Calculated properties

crystal  space group  case  method  remark  result
CuAu-ordered Ga0.5Al0.5N  -  +2% biaxial strain in the (001) plane, other dimensions held  SCAN  -  strain-induced change in total energy 11.86 meV/atom; mean in-plane stress (negative in compression) 8.780 GPa
h-BN  P6_3/mmc, #194  +3% biaxial strain in the (0001) plane  rev-vdW-DF2  -  strain-induced change in total energy 49.85 meV/atom; mean in-plane stress (negative in compression) 27.66 GPa
zinc-blende AlP  -  +1.12% shear strain between [110] and [001]  DFT-LDA  -  strain-induced change in total energy 0.488 meV/atom; shear stress σ_s 0.689 GPa
orthorhombic La4FeCuO8  Cmmm, #65  -1.6% biaxial strain in the (010) plane  PET-OMat-S (machine-learned potential)  -  strain-induced change in total energy 6.478 meV/atom; mean in-plane stress (negative in compression) -4.453 GPa
jadeite (NaAlSi2O6)  C2/c, #15  +1.5% biaxial strain in the (001) plane  PET-OMat-S+D3(BJ) (machine-learned potential)  -  strain-induced change in total energy 3.718 meV/atom; mean in-plane stress (negative in compression) 3.756 GPa
hexagonal RbC8  P6/mmm, #191  -2% biaxial strain in the (0001) plane  PBE+D3  doubtful  strain-induced change in total energy 23.01 meV/atom
LaCuOSe  P4/nmm  +1% biaxial strain in the (110) plane  MACE-MPA-0 (machine-learned potential)  -  strain-induced change in total energy 1.354 meV/atom; mean in-plane stress (negative in compression) 1.176 GPa
Sn3S4Se2  Cm  -0.75% biaxial strain in the (001) plane  PET-OMAD-S+D3(BJ) (machine-learned potential)  -  strain-induced change in total energy 0.987 meV/atom; mean in-plane stress (negative in compression) -0.990 GPa